Computed values

Q: What does RPBE on rescaled PBEsol geometries give for a free-standing 1.19 nm thick (0001) film of Co (P63/mmc) (6 atomic layers, with 9.6 F atoms/nm² adsorbed in an ordered layer on the top face, 300 K, current along [11-20]) (remark: not checked against measurements; for the clean film: a lower magnetic state may have been missed)?
A: The ballistic conductance ratio G/G_clean (same crystallographic direction) is 0.763.

Task: estimate the RPBE on rescaled r2SCAN geometries result for an isolated 0.69 nm thick (111) slab of Al (Fm-3m) (3 layers of atoms, upper face decorated with ordered chlorine adatoms (7.3 nm⁻²), J ∥ [10-1], T = 300 K) (remark: not checked against measurements; partly reconstructed from the ideal cut; the adsorbed atoms are so close that they probably repel and overlap).
Answer: ballistic conductance ratio G/G_clean (same crystallographic direction) 1.13

Q: What does PBEsol on rescaled r2SCAN geometries give for a free-standing 0.71 nm thick (111) film of Al3Sc (Pm-3m) (3 atomic layers, with 3.5 N atoms/nm² adsorbed in an ordered layer on the top face, 300 K, current along [1-21]) (remark: not checked against measurements; for the clean film: very sensitive to the Fermi level)?
A: The ballistic conductance ratio G/G_clean (same crystallographic direction) is 1.73.